Formula, Symmetry, Theory, Result
C2H4CuN8O2, "P-1, No. 2", r²SCAN+rVV10, electron m* (∥ b) 3.5 m_0; electron effective mass at 21° from c* 3.9 m_0
Li3NiCo2O6, "C2/m, No. 12", r²SCAN+U, electron m* (∥ b) 1.6 m_0; conduction-band effective mass at 5° from the c axis 1.9 m_0; conduction-band effective mass 5° off the bc-plane normal 21 m_0